orthorhombic molybdenum diphosphide (MoP2) [Cmc21] by r2SCAN -> centroid of the occupied molybdenum d states -3.15 eV